Compound, Space group, Case, Method, Remark, Result
In₅BP₂As₄, P4mm, -, GFN1-xTB (tight binding), -, cell volume per atom 18.9 A^3/atom
Pt3HgIn2, P4/mmm, +4.5% biaxial strain in the (001) plane, BEEF-vdW, doubtful: it relaxed to a cell whose proportions differ from the given one's by over 8%, average DOS within approximately ±0.2 eV of the Fermi level 0.399 states/eV per atom; E_strain -2.564 meV/atom; mean in-plane stress σ∥ (positive = tensile) -0.434 GPa
ZrNbC₂, P6̄m2, external pressure of 5 GPa, r2SCAN, -, average DOS within approximately ±0.2 eV of the Fermi level 0.492 states/eV per atom; average vF 4.546 10⁵ m/s
B3 ZnO, -, strained +2.25% in shear between [110] and [001], PET-MAD-S 1.6 (machine-learned potential), -, E_strain 1.351 meV/atom; tangential stress 1.574 GPa
La₄SnSe₃, I4/mmm, under uniaxial strain of -1.5% in the [110] direction, PBEsol, -, calculated energy gap 0.00 eV
NaMnO₂, P2/c, under uniaxial strain of +0.75% in the [001] direction, PBEsol+DMFT, -, maximum long-time d-shell magnetic moment in the paramagnetic phase 3.889 μB; maximum instantaneous local moment of a d shell 3.969 μB
NbVFe6, P-6m2, -, r2SCAN, doubtful: it relaxed to a cell whose proportions differ from the given one's by over 8%, cell volume per atom 12.8 A^3/atom
BaNbAs₂, P6₃/mmc, -, HSE06, -, average DOS within approximately ±0.2 eV of the Fermi level 0.487 states/eV per atom
AlIn, Amm2, -, GAM, -, cell volume per atom 20.5 A^3/atom
Pb2SSe, P4mm, -, LDA, -, cell volume per atom 26.2 A^3/atom
CdPbO3, R-3, -, r2SCAN, -, calculated energy gap 0.23 eV
HfTaV₂C₄, C2/m, under uniaxial strain of +1.5% in the [100] direction, PBEsol, -, cell volume per atom 10.2 A^3/atom